DFT (r2SCAN) predicts that AlPdTi (101̄0) (#194) (11.5 Å film) has a work function φ of 4.88 eV.